At the PBE+D3(BJ) level, a neutral Te vacancy (site 2 of 2) in Ga2TeSe [P3m1] (32-atom cell, from the pure elements) shows a ΔEf of 2.28 eV.
According to PBEsol, a neutral vacant zinc site in rhombohedral AlO4ScZn [R3m] (28-atom cell, μi = μi(pure element)) has a ΔEf of 5.94 eV.
At the r²SCAN+rVV10 level, a neutral vacant gallium site in rhombohedral GaInS3 [R3c] (40-atom cell, μi = μi(pure element)) shows a ΔEf of 5.00 eV.
At the MACE-MPA-0 (machine-learned potential) level, a neutral vacant germanium site (site 1 of 3) in monoclinic Ge3Se3Sn2Te2 [Cm] (30-atom cell, μi = μi(pure element)) shows a ΔEf of 0.21 eV.
According to PBEsol, a neutral cobalt antisite on the tantalum site in cubic CoSbTa [F-43m] (24-atom cell, μi = μi(pure element)) (remark: doubtful: it includes the strain energy of another functional's geometry) has a ΔEf of -0.74 eV.
According to RPBE, a neutral vacant antimony site in rosiaite-type strontium metaantimonate (27-atom cell, μi = μi(pure element)) (remark: doubtful: it includes the strain energy of another functional's geometry) has a ΔEf of 10.75 eV.
According to PBE, a neutral vacant oxygen site in sinoite (disilicon dinitride oxide) (30-atom cell, μi = μi(pure element)) has a ΔEf of 5.49 eV.
At the MACE-MPA-0 (machine-learned potential) level, a neutral S-on-Sn antisite in Cu2HgSnS4 [I-42m] (32-atom cell, from the pure elements) shows a ΔEf of 2.52 eV.
At the PBEsol level, a neutral indium antisite on the aluminum site (site 1 of 2) in monoclinic Al3In2P5 [Cm] (30-atom cell, μi = μi(pure element)) shows a ΔEf of 0.79 eV.
According to PBE, a neutral antimony vacancy in gray antimony (Sb) (32-atom cell, μi = μi(pure element)) has a ΔEf of 1.41 eV. In experiments on Sb (rhombohedral, R-3m), the vacancy formation energy is 1.4 eV.
At the PET-OMat-S (machine-learned potential) level, a neutral vacant phosphorus site (site 1 of 6) in trigonal AlIn5P6 [P3m1] (36-atom cell, μi = μi(pure element)) shows a ΔEf of 2.06 eV.
According to PBEsol, a neutral vacant tellurium site (next to 4 Hf) in a sheet of HfTe3 (hafnium tritelluride) (32-atom simulation cell, Hf-rich chemical potentials) (remark: doubtful) has a ΔEf of 1.46 eV.
At the LDA level, a neutral vacant selenium site (site 4 of 4) in hexagonal NbSe8Ta3 [P-6m2] (36-atom cell, μi = μi(pure element)) (remark: doubtful: it includes the strain energy of another functional's geometry) shows a ΔEf of 2.84 eV.
At the PET-OMat-S+D3(BJ) (machine-learned potential) level, a neutral vacant tellurium site (6-fold site) in rhombohedral Sb2Te3 (antimony tritelluride) [R-3m] (35-atom simulation cell, Sb-rich chemical potentials) shows a ΔEf of 1.47 eV.
At the r2SCAN level, a neutral vacant carbon site in orthorhombic CCrS [Pmn2_1] (24-atom cell, μi = μi(pure element)) (remark: doubtful: it includes the strain energy of another functional's geometry) shows a ΔEf of -1.21 eV.
At the PBE level, a neutral vacant titanium site in orthorhombic SrTiO3 (strontium titanium oxide) [Amm2] (30-atom cell, μi = μi(pure element)) shows a ΔEf of 14.70 eV.